Simulation summary

Crystal & Symmetry & System & Theory & Lowest optical phonon at the zone centre (negative if imaginary) [cm⁻¹] \\
\hline
HfSn2 & I4/mcm, tetragonal & - & PET-MAD-S 1.6 (machine-learned potential) & 46.39 \\
CrF6Zn & R-3, rhombohedral & -1.2% axial strain in the [0001] direction & MACE-MPA-0 (machine-learned potential) & 94.28 \\
tetragonal rutile vanadium dioxide & - & under an applied pressure of 2.5 GPa & r2SCAN meta-GGA & -284.5 \\
NbPtAg4 & F-43m & - & DFT (PBEsol) & -55.03 \\